Simulation summary

DyRh₂B₂C (No. 139) | r²SCAN | stiffness matrix element C11: 294 GPa | stiffness matrix element C12: 184 GPa | stiffness matrix element C13: 170 GPa | stiffness matrix element C33: 310 GPa | stiffness matrix element C44: 26.4 GPa | stiffness matrix element C66: 151 GPa